DFT results

* m-HfO2, complex formed by a substitutional Al impurity at the Hf site and a substitutional N impurity at the O site, charge +1, spin 1/2, on the O site with 3 Hf at a mean 2.08 Å, about C1 symmetry, nucleus: Hf with 6 O at 2.06 to 2.24 Å and 1 N at 2.14 Å, 2.14 Å from the atom with the most spin: HSE06 hybrid DFT (remark: this charge is never the stable one; the isotropic part lacks core polarization) ¹⁷⁷Hf Fermi contact hyperfine interaction -13.0 MHz, axial hyperfine constant b of hafnium-177 with A∥ = a + 2b -0.68 MHz